Calculated properties

DFT-LDA gives GeSb2Se4 in R-3m a B$_{0}$ of 50 GPa. DFT-LDA predicts that ordered Ta$_{0.25}$Nb$_{0.75}$Pt in Fmm2 (remark: doubtful: it includes the strain energy of another functional's geometry) has a NbPt–TaPt mixing energy (Pmma endmembers as reference) of -2.364 meV atom⁻¹. MS-B86bl predicts that Cu$_{3}$CrTe$_{4}$ in P$\bar{4}$3m has a magnetic moment of 0.1 μB per atom. DFT (PBEsol) predicts that NaBO$_{2}$ in I$\bar{4}$2d has a polycrystalline shear modulus in the Voigt-Reuss-Hill approximation of 93.56 GPa, a Young's modulus E in the Hill approximation of 233.0 GPa, an elastic modulus C$_{11}$ of 325.4 GPa, an elastic modulus C$_{12}$ of 69.78 GPa and an elastic modulus C$_{13}$ of 106.5 GPa. SevenNet-0 (machine-learned potential) predicts that defect chalcopyrite Ga$_{2}$MnS$_{4}$ ((001) plane strained biaxially by -3%) has a ΔE vs. the undeformed cell of 5.859 meV atom⁻¹ and a direction-averaged in-plane stress σ$_{ip}$ (positive for tension) of -1.426 GPa. r2SCAN meta-GGA predicts that ordered Mg$_{0.4}$Cd$_{0.2}$Zn$_{0.4}$O in R$\bar{3}$m (uniaxially strained by +0.75% along [1$\bar{1}$00]) has a volume of 10 Å³ per atom. DFT (PBEsol) predicts that NbScO$_{4}$ in C2/m has a polycrystalline shear modulus in the Voigt-Reuss-Hill approximation of 51.72 GPa, a Young's modulus E in the Hill approximation of 140.4 GPa, an isotropic Poisson ratio (VRH) of 0.357, a longitudinal sound velocity v$_{l}$ (polycrystalline) of 7.527 km/s and a transverse acoustic velocity v$_{T}$ in polycrystalline form of 3.544 km/s. TM predicts that ordered Ba$_{0.5}$Sr$_{0.5}$SbAs in Pm has a calculated electronic band gap of 0.0 eV.